First-principles data

DFT (r2SCAN) run on YN, (001) film, about 7 Å thick, with In for the outermost Y (remark: doubtful) finished: density of states within about 0.2 eV of the Fermi level = 0.169 states/eV per atom
DFT (PBEsol) run on hexagonal tantalum lead sulfide (TaPbS2) (space group P6_3/mmc), (11-20)-oriented surface, 8.4 Å film (remark: doubtful) finished: density of states within about 0.2 eV of the Fermi level = 0.569 states/eV per atom
DFT (PBE) run on orthorhombic iron antimonide (FeSb2) (space group Pnnm), (001)-oriented surface, 4.7 Å film (remark: doubtful) finished: density of states within about 0.2 eV of the Fermi level = 1.124 states/eV per atom
DFT (r2SCAN) run on hexagonal HfZr intermetallic (space group P-6m2) finished: density of states within about 0.2 eV of the Fermi level = 0.743 states/eV per atom, mean Fermi velocity = 3.685 10⁵ m/s
r2SCAN+rVV10 run on tetragonal TiCoCuAl intermetallic (space group P4mm), (110)-oriented surface, 7.9 Å film finished: density of states within about 0.2 eV of the Fermi level = 0.618 states/eV per atom
DFT (PBE) run on tetragonal CsO2(001) slab (space group I4/mmm), 17.9 Å film finished: density of states within about 0.2 eV of the Fermi level = 2.303 states/eV per atom
DFT (PBEsol) run on tetragonal ScAg2 intermetallic (space group I4/mmm), (001)-oriented surface, 9.0 Å film finished: density of states within about 0.2 eV of the Fermi level = 0.948 states/eV per atom
DFT (PBEsol) run on B20 CrSi finished: density of states within about 0.2 eV of the Fermi level = 0.981 states/eV per atom, spin polarisation near the Fermi level = 14.45 %, largest spin moment on one atom = 0.572 μB
vdW-DF-cx run on monoclinic molybdenum rhenium sulfide (MoReS4) (space group Cm) finished: density of states within about 0.2 eV of the Fermi level = 0.440 states/eV per atom
DFT (PBE) run on Au3In2Bi (space group C2/m) finished: density of states within about 0.2 eV of the Fermi level = 0.407 states/eV per atom
optB86b-vdW run on tetragonal PSn finished: density of states within about 0.2 eV of the Fermi level = 0.262 states/eV per atom, mean Fermi velocity = 12.97 10⁵ m/s
DFT-LDA run on hcp Cu (space group P63/mmc), (0001) surface, 8.3 Å film finished: density of states within about 0.2 eV of the Fermi level = 0.338 states/eV per atom
DFT (PBE) run on Heusler MnCo2Si (space group Fm-3m) finished: density of states within about 0.2 eV of the Fermi level = 0.296 states/eV per atom, mean Fermi velocity = 5.251 10⁵ m/s, spin polarisation near the Fermi level = 99.72 %, largest spin moment on one atom = 3.006 μB [measured: ordered moment = 3.57 μB (Heusler, for Mn)]
DFT (PBE) run on monoclinic hafnium zirconium molybdenum carbide (HfZr2MoC4) (space group Cm), (010)-oriented surface, 4.9 Å film finished: density of states within about 0.2 eV of the Fermi level = 0.454 states/eV per atom
DFT (PBEsol) run on manganese arsenide (Mn2As), (100)-oriented slab, about 7 Å thick finished: density of states within about 0.2 eV of the Fermi level = 0.732 states/eV per atom, spin polarisation near the Fermi level = -2.55 %, largest spin moment on one atom = 2.991 μB
AM05 run on rock-salt NSc (space group Fm-3m) finished: density of states within about 0.2 eV of the Fermi level = 0.028 states/eV per atom
DFT (PBE) run on monoclinic GeSiW(001) slab (space group C2/m), 12.1 Å film finished: density of states within about 0.2 eV of the Fermi level = 0.420 states/eV per atom
DFT (PBE) run on WTiN2 (space group P-3m1), (10-10) surface, 9.9 Å film finished: density of states within about 0.2 eV of the Fermi level = 0.372 states/eV per atom
DFT (PBEsol) run on tantalum carbide (TaC), (110)-oriented slab, about 8 Å thick, with Zr for the outermost Ta finished: density of states within about 0.2 eV of the Fermi level = 0.439 states/eV per atom
DFT (PBEsol) run on monoclinic CoNiAl2 intermetallic (space group P2_1), (001)-oriented surface, 4.6 Å film finished: density of states within about 0.2 eV of the Fermi level = 0.753 states/eV per atom
DFT (PBEsol) run on Fe3Pt, (111) film, about 9 Å thick finished: density of states within about 0.2 eV of the Fermi level = 1.218 states/eV per atom, spin polarisation near the Fermi level = -74.95 %, largest spin moment on one atom = 2.808 μB
DFT-LDA run on AlB2-type B2Sc(11-20) slab, 10.9 Å film finished: density of states within about 0.2 eV of the Fermi level = 0.385 states/eV per atom
DFT (PBEsol) run on orthorhombic AsGaIn2N2(010) slab (space group Imm2), 7.5 Å film finished: density of states within about 0.2 eV of the Fermi level = 0.177 states/eV per atom
DFT (r2SCAN) run on tetragonal titanium vanadium carbide (TiVC2) (space group P4/mmm), (110)-oriented surface, 16.8 Å film finished: density of states within about 0.2 eV of the Fermi level = 0.361 states/eV per atom
DFT-LDA run on PtNi2 intermetallic, (110)-oriented slab, about 8 Å thick ({100} on the underlying cubic axes), with Au for the outermost Pt finished: density of states within about 0.2 eV of the Fermi level = 1.691 states/eV per atom, spin polarisation near the Fermi level = -65.94 %, largest spin moment on one atom = 0.663 μB
DFT-LDA run on tetragonal Ni2MnFe intermetallic (space group P4/mmm), (110)-oriented surface, 7.4 Å film finished: density of states within about 0.2 eV of the Fermi level = 0.967 states/eV per atom, spin polarisation near the Fermi level = -46.07 %, largest spin moment on one atom = 4.090 μB
DFT (PBE) run on CrB-type SiY(100) slab, 6.4 Å film finished: density of states within about 0.2 eV of the Fermi level = 0.983 states/eV per atom
DFT (PBEsol) run on HfWO4 (space group Cmmm), (010) surface, 13.9 Å film finished: density of states within about 0.2 eV of the Fermi level = 0.711 states/eV per atom
DFT (PBE) run on NiAl intermetallic, (110)-oriented slab, about 12 Å thick, with Cu for the outermost Al finished: density of states within about 0.2 eV of the Fermi level = 0.546 states/eV per atom
DFT (PBE) run on orthorhombic CNb2S (space group Imm2) finished: density of states within about 0.2 eV of the Fermi level = 0.217 states/eV per atom, mean Fermi velocity = 3.034 10⁵ m/s, shear modulus (Hill average) = 153.2 GPa, Young's modulus (Hill average) = 373.9 GPa
DFT (PBEsol) run on tetragonal potassium iron arsenide (KFe2As2) (space group I4/mmm), (101)-oriented surface, 3.6 Å film finished: density of states within about 0.2 eV of the Fermi level = 0.665 states/eV per atom, spin polarisation near the Fermi level = -75.17 %, largest spin moment on one atom = 2.376 μB
WC run on hexagonal AgAl intermetallic (space group P-6m2), (11-20)-oriented surface, 7.3 Å film (remark: doubtful) finished: density of states within about 0.2 eV of the Fermi level = 0.300 states/eV per atom